DFT results

DFT (PBEsol) gives ordered In0.5Ga0.5F3 (R-3, #148) a density of 4.671 g/cm³, an average nearest-neighbour interatomic distance of 1.921 Å, a cell parameter a of 5.166 Å, a unit-cell parameter c of 13.78 Å, a mean Ga–neighbor distance (6 nearest neighbors) of 1.899 Å and a mean In–neighbor distance (6 nearest neighbors) of 2.075 Å.